Computed values

Task: estimate the HSE06 ΔSCF on r2SCAN+rVV10 geometries result for a surface Hf atom (bonded to 6 O, and to N of the adsorbate; 1.5 Å below the adsorbate-free surface's top heavy atom) beside intact adsorbed SiH(NMe2)3 on hydroxylated monoclinic HfO2(-111), with 2.3 terminal OH and 2.3 bridging OH per nm² (coverage 0.76 per nm²) (remark: its lab check passed, but had no case like this; its calibration, in a metal, may not carry over; less sure for a transition metal in a compound).
Answer: core-level Hf 4f7/2 binding energy (from the vacuum level of the adsorbate-free surface, calibrated to one measured line) 21.53 eV